DFT results

PtAu2 [I4/mmm], neutral Pt interstitial, 27-atom cell, Au-rich by PET-OMat-S (machine-learned potential) => formation energy 5.48 eV
Ti3Fe5RuSiGe2 [Cm] by PET-OMat-S+D3(BJ) (machine-learned potential) => bulk modulus 231 GPa
Sc2InSe [R-3m] by PBEsol => volume 21.7 Å³ per atom
Y2TeSe [P63/mmc], I dopant on a Se site, 1 in 8 by PBEsol => substitution energy 2.45 eV
K2MoO3S [C2/m], neutral S vacancy defect, 28-atom cell, from the pure elements by HSE06 => formation energy 3.00 eV
HfSn3S6Se2 [Pm], neutral Sn vacancy (next to 2 S and 4 Se), 24-atom cell, from the pure elements by rev-vdW-DF2 (remark: doubtful) => formation energy 3.20 eV
Hf2InN [P63/mmc], neutral C interstitial, 32-atom cell by PBEsol => density of states within about 0.4 eV of the Fermi level 0.334 states/eV per atom
Zr3Ta2C5 [C2/m], (100) surface plane, 14.0 Å film by TM => calculated band gap 0.00 eV
Ge2O3, sheet by GAM => electron affinity 2.11 eV
zinc telluride [P63mc], (10-10) surface plane, 7.4 Å film by PBEsol => ionization potential 5.17 eV [observed: ZnTe (cubic): ionisation energy 5.76 eV (298 K, photoelectric threshold)]
MgFeAlO4 [Imma], neutral Mg vacancy defect, 28-atom cell, from the pure elements by r²SCAN => formation energy 8.52 eV
CuBiSeTe [R-3m] by TM => mean electron effective mass 0.09 electron masses
TaW2MoN4 [P-6m2], (11-20) surface plane, 5.7 Å film by r²SCAN => work function 4.01 eV
Ca5Au4Ge [P4/mmm], (110) surface plane, 10.0 Å film by r²SCAN => mean distance to the nearest neighbour 3.007 Å, distance between the film's outermost nuclei 7.848 Å, shortest distance between two atoms 2.958 Å
Heusler MnFe2Si, Pt dopant on a Si site, 1 in 8 by MS0 => density of states within about 0.4 eV of the Fermi level 0.661 states/eV per atom, spin polarisation near the Fermi level 58.23 %, net spin moment of the cell 25.27 μB, largest spin moment on one atom 2.561 μB
FeCo3Ni4 [R3m], (11-20) surface plane, 4.9 Å film by PBEsol => mean distance to the nearest neighbour 2.357 Å, distance between the film's outermost nuclei 3.729 Å, shortest distance between two atoms 2.341 Å